First-principles data

interstitial Si near the interface of SiO2 on Si3N4 (1.8 Å into the amorphous SiO2 from interface 1, bonded to 1 N + 2 O + 1 Si at charge +2, bonded to 2 O + 2 Si at charge 0) was studied in TASK (remark: one site in one model; a metastable level in HSE06; includes a wider rearrangement of the stack; the defect moves or rebonds away from this site; not converged with the cell's size; the same calculation in HSE06 missed its lab check), where its (+2/+1) charge transition level above the VBM of amorphous Si3N4 equals 1.66 eV.
Within HSE06, near-interfacial H_i defect in an a-Al2O3/a-Si3N4 stack (on the a-Al2O3 side, 0.5 Å from interface 2, bonds: 1 O at charge +1, 2 Al at charge -1) (remark: one site in one model; its depth differs with its charge; this method missed its lab check) is found to have a (+1/-1) charge transition level above the VBM of amorphous Si3N4 of 1.81 eV, a depth of the (+1/-1) defect level below the conduction band edge of amorphous Si3N4 of 2.64 eV, a (+1/-1) charge transition level above the VBM of amorphous Al2O3 of 3.97 eV and a depth of the (+1/-1) defect level below the conduction band edge of amorphous Al2O3 of 1.47 eV.